Simulation summary

Q: What does HSE06 give for cubic V4CoOs3 [Im-3m, No. 229]?
A: The magnetic moment is 0.56 μB/atom.

Q: What does LDA give for a (110)-oriented tetragonal Ti2CrRh surface [P4/mmm, No. 123] (8.5 Å film)?
A: The magnetic moment is 0.22 μB/atom.

Task: estimate the HSE06 result for a (10-10)-oriented trigonal Mn2AlO6 surface [P-31m, No. 162] (16.3 Å film).
Answer: magnetic moment 0.56 μB/atom

Q: What does PBEsol give for the (001) surface of MnSi2 [I4/mmm] (14.6 Å film)?
A: The magnetic moment is 0.15 μB/atom.

Q: What does HSE06 give for a (110)-oriented tetragonal RhCo2Al3 surface [P4/mmm, No. 123] (6.1 Å film) (remark: doubtful)?
A: The magnetic moment is 0.41 μB/atom.

Q: What does HSE03 give for orthorhombic Al4Co4Ni4Cu3Ag [Immm, No. 71]?
A: The magnetic moment is 0.43 μB/atom.

Q: What does PBEsol give for monoclinic Co2Ni3PtCu8 [C2, No. 5]?
A: The magnetic moment is 0.30 μB/atom.

Q: What does HSE06 give for monoclinic Co3NiCu10 [C2, No. 5]?
A: The magnetic moment is 0.42 μB/atom.